beta-Si3N4 [P6_3/m], Ge at the Si position complexed with a Si-on-N antisite (GeSi–SiN) by r2SCAN (remark: Ge_Si–Si_N(+1) can rearrange into a lower defect; the host may rearrange around Ge_Si–Si_N(+1); Ge_Si–Si_N can rearrange into a lower defect) => binding energy Eb (Ge_Si^{0} + Si_N^{+1} → (Ge_Si-Si_N)^{+1}, energy cost of separating the pair) 0.86 eV
Nb2TaB6 [P6/mmm], (10-10) surface, outermost layer 2 B (out of 3 B), subsurface 2 B (out of 3 B) and TaNb2 by r2SCAN => vacuum work function 4.88 eV